Simulation summary

1. clean Si(001)-(2×1) surface, reaction SiH3CH3(g) → SiH2CH3* + H* (dissociative adsorption) at neighbouring atoms of two dimers in one row (bare Ge and bare Ge), 2.36 nm² cell: RPBE//r²SCAN+rVV10 (remark: not checked against measurements) adsorption energy prior to reaction, negative for binding 0.06 eV